Computed values

When PF_ads → F_ads + P_ads on NiAl(110), Al/Ni-terminated is calculated with rev-vdW-DF2 (remark: the saddle is mainly another motion than the bond's breaking), the dTS(F-P), breaking bond is 1.69 Å, the magnitude of the TS imaginary frequency with the slab atoms held fixed is 73 cm^-1, the net adsorbate charge at the transition state from Bader analysis is -0.59 e and the zero-point vibrational energy correction to the forward reaction barrier is -0.03 eV.

When Zr-doped 180° (110) domain wall (Zr on the Hf site) in the polar orthorhombic Pca2_1 phase of Hf0.5Zr0.5O2 (with the tetragonal pattern reversed and the polar layers in register, cations ordered in planes that alternate along c, charge 0, defect at (0, 0, 0) of the non-polar parent's cell, one defect per 74 Å² of wall) is calculated with LDA on r2SCAN+rVV10 geometries (remark: not checked against measurements), the Eb to the domain wall (positive if attractive) is 0.001 eV and the absolute difference in defect energy between the two domains is 0.000 eV.

We ran PBEsol on r2SCAN geometries on Zr on Ti's site at the coherent twin boundary through the cations on (111) in TiN (Fm-3m) (remark: not checked against measurements) and found that its segregation energy at the site closest to the fault plane (negative = bound) is -0.327 eV.

We ran PBE0-D3(BJ) on the gas-phase reaction NiCl → Ni + Cl (remark: a ground state's spin is unsure) and found that its bond dissociation enthalpy (BDE) at 298 K is 365.7 kJ mol⁻¹ and its ΔS of reaction at T = 298 K and p = 1 bar is 99 J/(mol K).

We ran optB88-vdW//rev-vdW-DF2 on the reaction Al(CH3)2(Cp)* → Al(CH3)(Cp)* + CH3* on Al/Ir-terminated IrAl(110) (remark: the same calculation in rev-vdW-DF2 missed its lab check; close to its periodic image, so may depend on the cell's size) and found that its reaction barrier measured from the adsorbed reactant is 0.38 eV and its transition-state energy referenced to the vapour-phase reactant is -2.37 eV.

When an O monovacancy complexed with F replacing O in α-aluminum oxide (q = 0, S = 1/2, approximately C1 symmetry) is calculated with HSE, the N↑ − N↓ summed over all Al atoms is 0.69 electrons, the N↑ − N↓ summed over all F atoms is 0.09 electrons and the N↑ − N↓ summed over all O atoms is 0.23 electrons.

We ran r2SCAN-D4//ωB97X-D3(BJ) on the gas-phase ion-pair formation e⁻ + Si(CH2SiMe3)F3 → Si(CH2SiMe3)F2⁺ (rearranged) + F⁻ + e⁻ (remark: not checked against measurements) and found that its reaction threshold energy from thermochemistry at 0 K is 9.21 eV.

When P replacing O in zinc(II) oxide (charge 0, spin 1/2, about C1 symmetry, nucleus: O with 4 Zn at 1.97 to 1.98 Å, 3.22 Å from the atom with the most spin) is calculated with HSE, the principal component of A(¹⁷O) with the smallest absolute value is -15.2 MHz, the intermediate-magnitude principal value of the ¹⁷O hyperfine tensor is -15.3 MHz, the ¹⁷O A-tensor eigenvalue of largest magnitude is -44.6 MHz and the core-polarization contribution to the ¹⁷O isotropic hyperfine coupling constant is 8.22 MHz.

We ran ωB97M-V//ωB97X-D3(BJ) on the gas-phase dissociation tBuCl → tBu + Cl (parent molecule: tert-butyl chloride) (remark: not checked against measurements) and found that its dissociation energy at 0 K is 3.61 eV.

When the reaction O-H* + SiMe3(NHSiMe3) → O-SiMe2(NHSiMe3)* + CH4 (first ligand exchange) on α-cristobalite SiO2(101) at a hydroxyl coverage of 4.9 nm⁻² (one OH per silanol Si) (slab area 1.63 nm² per cell) is calculated with HSE06-D3(BJ)//r2SCAN+rVV10 with a CCSD(T) cluster correction (remark: not checked against measurements), the reactant adsorption energy (negative if bound) is -1.02 eV, the energy of reaction ΔEr (reactants and products both separated) is -2.27 eV, the reaction energy from isolated reactants to adsorbed products (before desorption) is -2.49 eV and the E_des of the gas-phase product is 0.22 eV.

When the etch step (*Si)2(*SiF)GeF + F2(g) → (*Si)2GeF2 + *SiF2 (F2 breaking the Ge-Si dimer bond) on Si0.5Ge0.5(100)(2×1) with one F per dimer atom (Ge site, starting bonds (Å): F 1.74, Si 2.40, Si 2.41, Si 2.46, cell 1.22 nm²) is calculated with rev-vdW-DF2//r2SCAN+rVV10 (remark: not checked against measurements; one random arrangement of the alloy), the reaction energy relative to the separated reactants is -7.20 eV.

When the reaction Ta-O + H2 → Ta-H + H-O of one molecule with one Ta-O bond in amorphous Ta2O5 (at one 2.05 Å bond picked as typical, with the attacked Ta bonded to 6 O, and the leaving O to 3 Ta at angles of 108° and 124° to the bond) is calculated with rev-vdW-DF2 on r2SCAN+rVV10 geometries (remark: not checked against measurements; a learned potential made the glass; the search is unsure in glasses with a metal), the energy of the molecular precursor state relative to the gas-phase molecule plus the empty glass is 0.60 eV.

When gaseous TiF4(C2H4) (name: (ethylene)tetrafluorotitanium) is calculated with ωB97M-V without VV10//ωB97X-D3(BJ) (remark: not checked against measurements), the mean electronic polarisability at zero frequency is 8.85 Å3.

We ran r2SCAN-D4//PBE0-D3(BJ) on the gas-phase reaction Al(OtBu)3 + H2O → Al(OH)(OtBu)2 + tBuOH (remark: not checked against measurements; the saddle lies below the separated products; the reactants first form a complex; the barrier from the reactants' complex may be much higher) and found that its one-step activation enthalpy at 298 K relative to the separated reactants is -74.3 kJ mol⁻¹.

When an In atom (bonded to 5 O; 2.47 Å from the defect) at an O vacancy holding one H (charge -1; as H on metal; the missing O was bonded to 3 In and 1 Zn; nearest metals In at 1.7 Å, Zn at 2.1 Å, In at 2.5 Å, In at 2.6 Å and In at 3.4 Å) in amorphous In-Ga-Zn oxide (In:Ga:Zn = 5:1:3) is calculated with HSE06 on r2SCAN geometries (remark: such values missed their lab check, which had only other elements; a learned potential made the glass; it may ionize in a larger cell; metals trap two of the electrons, and in HSE06 such forms are almost never as stable as charge +1), the ¹¹⁵In quadrupolar coupling constant C_Q is 200 MHz.

We ran optB88-vdW//r2SCAN+rVV10 on the reaction MoO2(acac)2 → C10H13MoO6* + H* (by C-H scission; MoO2(acac)2 = bis(acetylacetonato)dioxomolybdenum) on bare Mo(110) surface (simulation cell cross-section 1.54 nm²) (remark: r2SCAN+rVV10 missed its lab check on barriers; other bonds change too) and found that its transition-state energy relative to the separated reactants is -5.74 eV and its maximum activation energy from any minimum along the reaction path is 0.22 eV.

We ran PBE0-D3(BJ) on gaseous Li(MeCp) and found that its molecular dipole moment is 3.75 D, its ε_HOMO is -5.74 eV, its calculated ε_LUMO − ε_HOMO is 4.98 eV, its E_ZPE is 294.9 kJ mol⁻¹, its molar entropy under standard conditions of pressure, 298 K is 321 J/(mol K) and its harmonic wavenumber of the strongest infrared band is 778 cm^-1.

We ran r2SCAN+rVV10 on initially adsorbate-free monoclinic HfO2(001) (restructured, HF uptake of 0.9 molecules nm⁻²) (1.05 nm^2 surface supercell) and found that its mean QTAIM (Bader) atomic charge of added H bonded to 1 O is 0.66 e and its mean bonded H-O interatomic distance, added H attached to 1 O is 0.974 Å.

We ran GGA-PBEsol on the polar Pca2₁ phase of ZrO2 with 25 cat.% Ti (fully relaxed Zr24Ti8O64 supercell, one special quasi-random structure) (remark: not checked against measurements; uncertain, as one strain is very soft) and found that its B_VRH is 134 GPa and its polycrystalline shear modulus in the Hill approximation is 83 GPa.

We ran harmonic transition-state theory on rev-vdW-DF2 on SiH3SiH2SiH2 dissociation into SiH2SiH2 and SiH3 on the Si-terminated (011) surface of PtSi (lattice axes b < a < c) (remark: this method missed its lab check on barriers) and found that its log10 of the forward rate constant in s⁻¹ at 200 °C is 7.0, its log10 of the forward rate constant in s⁻¹ at 300 °C is 7.9, its log10 of the forward rate constant in s⁻¹ at 400 °C is 8.5 and its log10 of the backward rate constant in site⁻¹ s⁻¹ at 300 °C and unit coverages is -3.5.

We ran RPBE//rev-vdW-DF2 on the reaction Ir(EtCp)* → Ir(cyclo[C(CHCH3)CHCHCHCH])* + H* on Si-terminated IrSi(011) (axes b < a < c) (remark: the barrier may be too low, as DFT didn't follow the whole path) and found that its reaction barrier measured from the adsorbed reactant is 1.15 eV.

When the dissociation of gaseous C5F10O⁻ into CF3CFC(O)CF3⁻ and CF3 (parent molecule: perfluoro(3-methyl-2-butanone)) is calculated with ωB97M-V//ωB97X-D3(BJ) (remark: not checked against measurements), the dissociation energy at 0 K is 1.73 eV.

We ran ωB97M-V with measured sublimation enthalpies and rev-vdW-DF2's formation energy of the solid on the reaction RhF6(g) + 5 SiH2I2(g) → RhSi(s) + 3/2 SiF4(g) + 5/2 SiI4(g) + 5 H2(g) (remark: this method missed its lab check) and found that its 298 K reaction enthalpy is -20.20 eV.

We ran PBE0-D3(BJ)//ωB97X-D3(BJ) on the gas-phase dissociative ionization e⁻ + SbH2Ph → SbH2 + Ph⁺ + 2 e⁻ (remark: not checked against measurements) and found that its reaction threshold energy from thermochemistry at 0 K is 10.99 eV.